Crystal; System; Functional; Remark; Hf-177 isotropic HFCC [MHz]; b(¹⁷⁷Hf) in A∥ = a + 2b [MHz]
baddeleyite-type hafnium dioxide; Fe-on-Hf substitution, charge -2, spin 2, about C1 symmetry, nucleus: Hf with 7 O at 1.96 to 2.29 Å, 3.85 Å from the atom with the most spin; HSE06; "hardly checked against measurements for such a metal; the isotropic part lacks core polarization"; 2.64; 0.14